## orthorhombic LaPdYZn in Amm2
PBEsol results
K0: 66 GPa

## cubic Cd3O4Sr in Pm-3m
PBEsol results
remark: without LO-TO splitting
top zone-centre optical mode: 438 cm^-1

## triclinic In2SnTe5 in P1
HISS results
average electron effective mass: 0.44 m_0

## orthorhombic CGe5Si2 in Cmm2, at 8 GPa
PBEsol results
electronic density of states near the Fermi level (within about 0.2 eV): 0.065 states/eV per atom

## cubic AsMgPt in F-43m
N12 results
remark: without LO-TO splitting
top zone-centre optical mode: 256 cm^-1

## tetragonal C5GeSi4 in I-4m2, on the lattice of SnSi4C5
HSE06 results
calculated Eg (direct): 2.520 eV

## rhombohedral B3Ga5P8 in R3m
r²SCAN0 results
calculated band gap Eg: 2.29 eV

## Sn2Ge3Se6 in C2
PBEsol results
electronic density of states near the Fermi level (within about 0.4 eV): 0.364 states/eV per atom
Hill shear modulus: 22.37 GPa
Young's modulus E in the Hill approximation: 57.22 GPa
highest Γ-point phonon frequency of the simulation cell: 188.2 cm^-1
mixing energy relative to Sn5Se6 and Ge5Se6 in the C2/m structure: 3.750 meV/atom
Voigt-Reuss-Hill Poisson ratio ν_VRH: 0.279